Calculated properties

Zn3SeS2 in Cc, start: r²SCAN | G0W0@r2SCAN | minimum direct gap from r²SCAN-based G₀W₀ 3.37 eV | offset of the smallest direct gap above the band gap in G0W0 starting from r2SCAN 0.00 eV